Simulation summary

formula, space group, case, theory, remark, result
LaGa2Al2, I4/mmm, "Ge-for-Al substitution, doped with 5.56% germanium", PBEsol, -, N(E) within ~0.4 eV of EF 0.435 states/eV per atom
Mg3AgIn, Pm-3m, "neutral Ag-on-In antisite, 30-atom cell", r²SCAN, -, N(E) within ~0.4 eV of EF 0.310 states/eV per atom
CaPtAs, P-6m2, -, HSE06, -, N(E) within ~0.4 eV of EF 0.344 states/eV per atom
Ru5Co7, P3m1, "Ni-for-Ru substitution (site 4 of 5), doped with 20% nickel", r²SCAN, -, N(E) within ~0.4 eV of EF 0.974 states/eV per atom; spin polarisation of the electronic states near the Fermi level -28.95 %; total spin moment ms of the cell 13.13 μ_B; maximum local spin moment 1.976 μ_B
Mg2LaPrPt2In6, Pmm2, -, MVS, -, N(E) within ~0.4 eV of EF 0.431 states/eV per atom; spin polarisation of the electronic states near the Fermi level 62.58 %; maximum local spin moment 2.204 μ_B
CaCu11Si, P-1, -, PBEsol, -, N(E) within ~0.4 eV of EF 0.326 states/eV per atom
Ta2Zn3Al3, Pmmm, "Ag substituting for Zn (next to 4 Al, 4 Ta and 4 Zn), 1 in 12", rev-vdW-DF2, -, N(E) within ~0.4 eV of EF 0.315 states/eV per atom
GdIn, R-3m, -, HSE06, -, N(E) within ~0.4 eV of EF 0.530 states/eV per atom; spin polarisation of the electronic states near the Fermi level 17.97 %; maximum local spin moment 7.193 μ_B
W2RuAl5, P4/mmm, "Zn-for-Al substitution (next to 8 Al and 4 W), 1/20 substitution", PBEsol, -, N(E) within ~0.4 eV of EF 0.586 states/eV per atom
Hf6CoSe2, P31m, "Br substituting for Se, 1 in 6", vdW-DF3-opt1, -, N(E) within ~0.4 eV of EF 0.657 states/eV per atom
Nb2In, I4/mmm, "vanadium-for-Nb substitution, 1/18 substitution", HSE06, -, N(E) within ~0.4 eV of EF 0.564 states/eV per atom
ZrTi2SnSe8, P2, -, LDA, -, N(E) within ~0.4 eV of EF 0.316 states/eV per atom
B2 TiRu, Pm-3m, "Na substituting for Ti, 3.7% Na", r²SCAN, -, N(E) within ~0.4 eV of EF 0.262 states/eV per atom
HfRh6Ge3P, P-6m2, -, PBEsol, -, N(E) within ~0.4 eV of EF 0.465 states/eV per atom
Sc4Ni5Zn, P4/mmm, "neutral C interstitial, 40-atom cell", PBEsol, "doubtful: the cells may differ in a second way, such as a distortion that only some of them made, so their differences needn't come from the stated change", N(E) within ~0.4 eV of EF 0.584 states/eV per atom
hexagonal palladium monotelluride, -, "P-for-Te substitution, 1/16 substitution", MGGAC, -, N(E) within ~0.4 eV of EF 0.510 states/eV per atom